DFT results

mBEEF gives a (100)-oriented surface of Hg2SeTe (Pmn2_1) (t_film = 9.0 Å) an ionization potential of 5.42 eV. OFR2 predicts that the (100) surface of Ca2Pd2Ag (Immm) (8.9 Å film) (remark: doubtful: it includes the strain energy of another functional's geometry) has a surface energy γ of 1.01 J m-2.